First-principles data

Compound, Symmetry, Functional, Remark, Bulk/shear modulus ratio, Longitudinal speed of sound [km s⁻¹], Shear wave velocity [km s⁻¹], Average sound velocity [km s⁻¹], Characteristic Debye temperature Θ [K], "κph,min [W m⁻¹ K⁻¹]"
Ni7ZnP2, I4/mmm, r²SCAN, "metallic, and in good metals electrons carry most of the heat", 2.40, 6.28, 3.25, 3.64, 481, 1.4
CaY5Al3, P63/mcm, r²SCAN, "metallic, and in good metals electrons carry most of the heat", 1.47, 5.10, 3.04, 3.37, 335, 0.69
PdPt12In3, P4/mmm, r²SCAN, "metallic, and in good metals electrons carry most of the heat", 3.70, 4.11, 1.83, 2.07, 245, 0.68
LiMgAlF6, P321, r²SCAN, -, 1.72, 6.94, 3.97, 4.41, 611, 1.8
Na3TaF8, C2/c, r²SCAN, -, 2.04, 4.24, 2.31, 2.58, 333, 0.93
Sc4InSnN, Cmcm, r²SCAN, "metallic, and in good metals electrons carry most of the heat", 1.78, 5.53, 3.14, 3.49, 379, 0.88
YAs3O9, Cc, r²SCAN, -, 1.46, 4.01, 2.40, 2.65, 312, 0.76
CuAuAl2Te4, I-4, r²SCAN+rVV10, -, 2.52, 3.85, 1.96, 2.20, 215, 0.47